Calculations on BaAuAlGe$_2$ [I4mm] with r2SCAN yield a fraction of daylight transmitted by a 10-nm-thick film of 31 %.
Calculations on Cd1 Cu2 Ge1 S3 Se1 [No. 8] with r2SCAN yield a polaron mass for holes of 1.0 m_e.
Calculations on the 193Ir Mössbauer spectrum of Zr2Ti3Ir [P63/mmc] with r2SCAN yield a quadrupole splitting (QS) at the Ir site of 4.10 mm/s, a V$_{zz}$ at the Ir nucleus of 26.6 ×10²¹ V/m² and an Ir-site field-gradient asymmetry parameter of 0.00.
With r²SCAN+rVV10 with HSE06 band edges, we obtain for Pm-3m CsPbF3(100) on Fm-3m SrSe(100) a hole barrier from the film into the substrate of -0.82 eV and an electron barrier from the substrate into the film of -1.17 eV.
With HSE06 + spin-orbit coupling, we obtain for holes in Ba2Ca2As2O [I4/mmm] a Seebeck coefficient S at T = 300 K and doping concentration 1e+21 cm⁻³ of 22 μV/K.
Calculations on Zr$_2$V$_3$Mn [R$\bar{3}$m] with r2SCAN yield a spin wave stiffness parameter D$_{sw}$ of 2240 meV Å² and a magnetic exchange stiffness (A$_{ex}$) of 15 pJ/m.
Calculations on P63mc GaN(0001)A on P-3m1 Tm2O2S(0001) with r²SCAN+rVV10 yield a work of separation of 2.48 J m-2 and a minimum interfacial distance of 1.90 Å.
With r2SCAN, we obtain for langasite-type Ca$_3$Ga$_3$TaSi$_2$O$_{14}$ an electron polaron effective mass of 2.7 m_e.
With r2SCAN, we obtain for the 193Ir Mössbauer spectrum of Ni2IrSn4 [R-3m] a quadrupole splitting (QS) at the Ir site of -3.76 mm/s, a V$_{zz}$ at the Ir nucleus of -24.4 ×10²¹ V/m² and an Ir-site field-gradient asymmetry parameter of 0.00.
Calculations on a neutral missing Pb atom in Hf$_5$CuPb$_3$ [P6$_3$/mcm] (Pb-rich limit) with r2SCAN (remark: ends as Cu on Pb's site beside a vacancy of Cu) yield a Δμ$_{tot}$ of 0.0 μ_B.
With r2SCAN, we obtain for UO2Cl2 [Pnma] (at 300 K) an intragrain lattice thermal conductivity along a for a grain size of 100 nm of 0.96 W m⁻¹ K⁻¹, a lattice contribution to the thermal conductivity along b within one grain of size 100 nm of 2.5 W m⁻¹ K⁻¹ and an intragranular κ$_{lat}$ along the c axis (grain size 100 nm) of 0.98 W m⁻¹ K⁻¹.
With r2SCAN, we obtain for PtAgAu [C2/m] a V$_{zz}$ at the Pt nucleus of -1.91 ×10²¹ V/m², a Pt-site field-gradient asymmetry parameter of 0.35, a V$_{zz}$ at the Au nucleus of -6.60 ×10²¹ V/m² and an Au-site field-gradient asymmetry parameter of 0.38.
Calculations on the SiO$_2$/CaTi interface with r2SCAN (remark: a learned potential made the glass; the effective work function missed its lab check) yield a W$_{sep}$ (unrelaxed) of 2.229 J m-2.
With GW (G0W0@r²SCAN), we obtain for Cd$_2$OS [Cm] a theoretical energy gap of 1.4 eV.
With r2SCAN, we obtain for La$_8$S [P$\bar{6}$2m] a V$_{zz}$ at the S nucleus of -2.08 ×10²¹ V/m², an absolute value of the nuclear quadrupole coupling constant of sulfur of 3.49 MHz and a S NQR frequency ν$_{NQR}$ (highest line) of 1.74 MHz.
Calculations on Ca$_8$GaGe$_2$ [C2/m] with r2SCAN yield an absolute value of the nuclear quadrupole coupling constant of germanium of 8.17 MHz and a Ge NQR frequency ν$_{NQR}$ (highest line) of 1.27 MHz.
With r2SCAN, we obtain for a random mixed crystal of Zn$_x$Ru$_{1-x}$Se (x = 0.933) [F$\bar{4}$3m] a mixing energy of 43.0 meV per atom, a regular-solution coefficient of the mixing energy of 1.382 eV per shared site, a net magnetic spin moment μ$_{spin}$ of 0.07 μB/atom and a relative volume deviation from Vegard's law of 0.7 %.
Calculations on EuSnS$_2$ [P2$_1$/c] with r²SCAN+U yield a Weiss temperature of 7.2 K.
Calculations on Re on B's site in h-BN [P63/mmc] (in the growth that favours it most) with r²SCAN+rVV10 with HSE06 band edges yield a formation energy (charge +3, Fermi level at VBM) of 4.03 eV, a formation energy (charge +2, Fermi level at VBM) of 3.04 eV, a formation energy (charge +1, Fermi level at VBM) of 4.24 eV, a formation energy (charge 0, Fermi level at VBM) of 6.52 eV, a formation energy (charge -1, Fermi level at VBM) of 10.48 eV and a formation energy (charge -2, Fermi level at VBM) of 15.58 eV.
Calculations on AgCrSnS$_4$ [Imma] with r²SCAN + spin-orbit coupling yield a Cr orbital moment for magnetization along the a axis of -0.019 μ_B and an orbital magnetic moment of chromium with spins along c of -0.019 μ_B.
Calculations on Mo$_2$C(101) (ζ-Fe2N structure) covered by V(110) with r²SCAN+rVV10 (remark: this method failed its lab check) yield a work of separation of 5.07 J m-2, an adhesion energy W$_{ad}$ (capped at twice the metal's surface energy) of 5.07 J m-2 and a Young's contact angle of 47 degrees.
With r²SCAN + spin-orbit coupling, we obtain for Ca3P2 [C2/m] an intrinsic S at T = 900 K (DOS scattering model) of -379 μV/K.
With r²SCAN + spin-orbit coupling, we obtain for HfNiRhPt [Pmmm] a Rh orbital moment for magnetization along the b axis of 0.018 μ_B.
Calculations on NH$_4$NaPO$_3$F·H$_2$O [Pc] with r²SCAN+rVV10 yield an rms displacement of Na along the a axis at 298 K of 0.135 Å, a r.m.s. amplitude of vibration of sodium parallel to the b axis at 298 K of 0.131 Å, an rms vibrational amplitude of sodium in the c direction at 298 K of 0.139 Å, an rms displacement of P along the a axis at 298 K of 0.102 Å, a r.m.s. amplitude of vibration of phosphorus parallel to the b axis at 298 K of 0.110 Å and an rms vibrational amplitude of phosphorus in the c direction at 298 K of 0.106 Å.